Computed values

Compound  System  Method  Remark  Result
gas-phase reaction Ti(NMe2)3(dmae) → Ti(NMe2)3 + dmae  dmae: 2-dimethylaminoethoxo  a collision-limit estimate on r²SCAN-D4//PBE0-D3(BJ)  not checked against measurements  log10 of an upper bound on the high-pressure rate constant in s⁻¹ (200 °C) -24.7; log10 of an upper bound on the high-pressure rate constant in s⁻¹ (300 °C) -16.6; log10 of an upper bound on the high-pressure rate constant in s⁻¹ (400 °C) -11.0
the gas-phase reaction Ni(vtms)(CO)3 → Ni(CO)3 + SiMe3(vinyl)  vtms: vinyltrimethylsilane  a collision-limit estimate on PBE0-D3(BJ)  not checked against measurements  log10 of an upper bound on the high-pressure rate constant in s⁻¹ (200 °C) 10.7; log10 of an upper bound on the high-pressure rate constant in s⁻¹ (300 °C) 12.2
gas-phase reaction Si(NMe2)3(NEt2) → Si(NMe2)2(NEt2) + NMe2  -  a collision-limit estimate on CCSD(T)//PBE0-D3(BJ)  not checked against measurements  log10 of an upper bound on the high-pressure rate constant in s⁻¹ (200 °C) -24.7; log10 of an upper bound on the high-pressure rate constant in s⁻¹ (300 °C) -16.8; log10 of an upper bound on the high-pressure rate constant in s⁻¹ (400 °C) -11.3
gas-phase reaction AlMe2Cl(OH2) → AlMe2Cl + H2O  -  a collision-limit estimate on CCSD(T)//PBE0-D3(BJ)  not checked against measurements  log10 of an upper bound on the high-pressure rate constant in s⁻¹ (200 °C) 8.2; log10 of an upper bound on the high-pressure rate constant in s⁻¹ (300 °C) 9.7; log10 of an upper bound on the high-pressure rate constant in s⁻¹ (400 °C) 10.6
gas-phase reaction AlEt3(NH3) → AlEt3 + NH3  -  a collision-limit estimate on PBE0-D3(BJ)  not checked against measurements  log10 of an upper bound on the high-pressure rate constant in s⁻¹ (200 °C) 6.3; log10 of an upper bound on the high-pressure rate constant in s⁻¹ (300 °C) 8.2; log10 of an upper bound on the high-pressure rate constant in s⁻¹ (400 °C) 9.5
gas-phase reaction [ZnHEt]2 → 2 ZnHEt  -  a collision-limit estimate on PBE0-D3(BJ)  not checked against measurements  log10 of an upper bound on the high-pressure rate constant in s⁻¹ (200 °C) 12.9
gas-phase reaction SiF3(NEtMe) → SiF3 + NEtMe  -  a collision-limit estimate on CCSD(T)//PBE0-D3(BJ)  not checked against measurements  log10 of an upper bound on the high-pressure rate constant in s⁻¹ (200 °C) -29.6; log10 of an upper bound on the high-pressure rate constant in s⁻¹ (300 °C) -21.0; log10 of an upper bound on the high-pressure rate constant in s⁻¹ (400 °C) -15.0
gas-phase reaction SbCl → Sb + Cl  -  a collision-limit estimate on ωB97M(2)//PBE0-D3(BJ)  not checked against measurements  log10 of an upper bound on the high-pressure rate constant in s⁻¹ (200 °C) -18.3; log10 of an upper bound on the high-pressure rate constant in s⁻¹ (300 °C) -12.6; log10 of an upper bound on the high-pressure rate constant in s⁻¹ (400 °C) -8.5
gas-phase reaction NbO(NEtMe)3 → NbO(NEtMe)2 + NEtMe  -  a collision-limit estimate on ωB97M-V//PBE0-D3(BJ)  not checked against measurements  log10 of an upper bound on the high-pressure rate constant in s⁻¹ (200 °C) -17.1; log10 of an upper bound on the high-pressure rate constant in s⁻¹ (300 °C) -10.5; log10 of an upper bound on the high-pressure rate constant in s⁻¹ (400 °C) -5.8
the gas-phase reaction InCl2I → InCl2 + I  -  a collision-limit estimate on PBE0-D3(BJ)  not checked against measurements  log10 of an upper bound on the high-pressure rate constant in s⁻¹ (200 °C) -11.1; log10 of an upper bound on the high-pressure rate constant in s⁻¹ (300 °C) -6.2; log10 of an upper bound on the high-pressure rate constant in s⁻¹ (400 °C) -2.8
the gas-phase reaction LaCp3(AsH3) → LaCp3 + AsH3  -  a collision-limit estimate on r²SCAN-D4//PBE0-D3(BJ)  not checked against measurements; at the collision or kT/h limit  log10 of an upper bound on the high-pressure rate constant in s⁻¹ (300 °C) 13.1
the gas-phase reaction [InH2(OH)]2 → 2 InH2(OH)  -  a collision-limit estimate on r²SCAN-D4//PBE0-D3(BJ)  not checked against measurements  log10 of an upper bound on the high-pressure rate constant in s⁻¹ (200 °C) -3.6; log10 of an upper bound on the high-pressure rate constant in s⁻¹ (300 °C) 0.2; log10 of an upper bound on the high-pressure rate constant in s⁻¹ (400 °C) 2.9
the gas-phase reaction CoCp(CO)(N2) → CoCp(CO) + N2  -  a collision-limit estimate on PBE0-D3(BJ)  not checked against measurements; a ground state's spin is unsure; at the collision or kT/h limit  log10 of an upper bound on the high-pressure rate constant in s⁻¹ (200 °C) 13.0; log10 of an upper bound on the high-pressure rate constant in s⁻¹ (300 °C) 13.1; log10 of an upper bound on the high-pressure rate constant in s⁻¹ (400 °C) 13.1
the gas-phase reaction SiCl3(OPh) → SiCl3 + OPh  -  a collision-limit estimate on PBE0-D3(BJ)  not checked against measurements  log10 of an upper bound on the high-pressure rate constant in s⁻¹ (200 °C) -22.8; log10 of an upper bound on the high-pressure rate constant in s⁻¹ (300 °C) -15.3; log10 of an upper bound on the high-pressure rate constant in s⁻¹ (400 °C) -10.1
gas-phase reaction MoCpH(CO)3 → MoCpH(CO)2 + CO  -  a collision-limit estimate on ωB97M(2)//PBE0-D3(BJ)  not checked against measurements; a ground state's spin is unsure  log10 of an upper bound on the high-pressure rate constant in s⁻¹ (200 °C) -6.0; log10 of an upper bound on the high-pressure rate constant in s⁻¹ (300 °C) -1.9; log10 of an upper bound on the high-pressure rate constant in s⁻¹ (400 °C) 1.0
gas-phase reaction ZnHEt → ZnEt + H  -  a collision-limit estimate on ωB97M-V//PBE0-D3(BJ)  not checked against measurements  log10 of an upper bound on the high-pressure rate constant in s⁻¹ (200 °C) -19.5; log10 of an upper bound on the high-pressure rate constant in s⁻¹ (300 °C) -13.2; log10 of an upper bound on the high-pressure rate constant in s⁻¹ (400 °C) -8.8
gas-phase reaction SiH3Et → SiH2Et + H  -  a collision-limit estimate on CCSD(T)//PBE0-D3(BJ)  not checked against measurements  log10 of an upper bound on the high-pressure rate constant in s⁻¹ (200 °C) -25.9; log10 of an upper bound on the high-pressure rate constant in s⁻¹ (300 °C) -18.4; log10 of an upper bound on the high-pressure rate constant in s⁻¹ (400 °C) -13.1
the gas-phase reaction Ti(NMe2)(OMe)3 → Ti(OMe)3 + NMe2  -  a collision-limit estimate on CCSD(T)//PBE0-D3(BJ)  not checked against measurements  log10 of an upper bound on the high-pressure rate constant in s⁻¹ (200 °C) -12.2; log10 of an upper bound on the high-pressure rate constant in s⁻¹ (300 °C) -6.4; log10 of an upper bound on the high-pressure rate constant in s⁻¹ (400 °C) -2.3
gas-phase reaction GeH3(SiMe3) → GeH3 + SiMe3  -  a collision-limit estimate on r²SCAN-D4//PBE0-D3(BJ)  not checked against measurements  log10 of an upper bound on the high-pressure rate constant in s⁻¹ (200 °C) -14.2; log10 of an upper bound on the high-pressure rate constant in s⁻¹ (300 °C) -8.6; log10 of an upper bound on the high-pressure rate constant in s⁻¹ (400 °C) -4.6
the gas-phase reaction BeI2 → BeI + I  -  a collision-limit estimate on PBE0-D3(BJ)  not checked against measurements  log10 of an upper bound on the high-pressure rate constant in s⁻¹ (200 °C) -25.3; log10 of an upper bound on the high-pressure rate constant in s⁻¹ (300 °C) -18.1; log10 of an upper bound on the high-pressure rate constant in s⁻¹ (400 °C) -13.0
gas-phase reaction MoCl(NH2)4 → Mo(NH2)4 + Cl  -  a collision-limit estimate on PBE0-D3(BJ)  not checked against measurements  log10 of an upper bound on the high-pressure rate constant in s⁻¹ (200 °C) -21.5; log10 of an upper bound on the high-pressure rate constant in s⁻¹ (300 °C) -15.1; log10 of an upper bound on the high-pressure rate constant in s⁻¹ (400 °C) -10.5
the gas-phase reaction SnH3Me → SnH3 + Me  -  a collision-limit estimate on ωB97M-V//PBE0-D3(BJ)  not checked against measurements  log10 of an upper bound on the high-pressure rate constant in s⁻¹ (200 °C) -13.9; log10 of an upper bound on the high-pressure rate constant in s⁻¹ (300 °C) -8.3; log10 of an upper bound on the high-pressure rate constant in s⁻¹ (400 °C) -4.5
gas-phase reaction Al(tBu)Cl2 → AlCl2 + tBu  -  a collision-limit estimate on ωB97M-V//PBE0-D3(BJ)  not checked against measurements  log10 of an upper bound on the high-pressure rate constant in s⁻¹ (200 °C) -14.3; log10 of an upper bound on the high-pressure rate constant in s⁻¹ (300 °C) -8.5; log10 of an upper bound on the high-pressure rate constant in s⁻¹ (400 °C) -4.4
gas-phase reaction InCpCl2 → InCpCl + Cl  -  a collision-limit estimate on ωB97M(2)//PBE0-D3(BJ)  not checked against measurements  log10 of an upper bound on the high-pressure rate constant in s⁻¹ (200 °C) -22.8; log10 of an upper bound on the high-pressure rate constant in s⁻¹ (300 °C) -15.8; log10 of an upper bound on the high-pressure rate constant in s⁻¹ (400 °C) -10.9